Rb₂Te₅ in C2/m, no. 12, (001) slab, 15.3 Å film
functional: vdW-DF2
CBM depth below vacuum: 3.2 eV

MgZn₃Se₃Te in R3m, no. 160, (11-20) slab, 4.1 Å film
functional: HSE06
CBM depth below vacuum: 2.9 eV

MgAuBiTe₃ in P2₁/m, no. 11, (110) slab, 7.8 Å film
functional: HSE06
CBM depth below vacuum: 3.8 eV

Cs2Sb2Al2O7 in P-3m1, (10-10) surface, 9.9 Å film
functional: HSE06
CBM depth below vacuum: 2.3 eV